Calculations on BeAl2SiN4 in Pc with hybrid DFT (HSE06) yield a net magnetic moment μ of 0.0 μB per atom.
Calculations on PuTa2Ru3 in P4/mmm with DFT (r2SCAN) yield a highest magnetic moment on any atom of 4.87 Bohr magnetons, a volume magnetization μ0M of 0.00 T, a magnitude of the spin polarization at the Fermi level of 0.00 % and an energy by which FM order is favored over the best competing order of -21 meV per magnetic atom.
With DFT (r2SCAN), we obtain for the Rh-Al compound Rh4Al13 in C2/m, monoclinic a D_calc of 4.82 g cm⁻³, a formation energy ΔEcp relative to the most competing phases of 10 meV atom⁻¹, an atomisation energy per atom of 4.68 eV/atom and a density of states at the Fermi level of 0.25 per eV per atom.
Calculations on the zirconium iron silicide ZrFeSi in Pnma, orthorhombic with DFT (r2SCAN) yield a formation energy of -0.7 eV/atom.
Calculations on the (10-2) surface of Be8Cd8Ge16BiP31 in P1 with DFT (r2SCAN) (remark: may be polar) yield a γ_surf of 0.8 J m⁻².
With DFT (r2SCAN), we obtain for Mg3Ni4Si4N3 in I4/mmm, tetragonal an incompressibility of 147 GPa.
With DFT (r2SCAN), we obtain for Cu5Au5Al2 in C2/m a net magnetic moment μ of 0.0 μB per atom.
Calculations on a (130)-oriented surface of silver zinc indium telluride AgZnInTe3 in C2221, orthorhombic with r2SCAN+rVV10 yield a γ_surf of 0.4 J m⁻².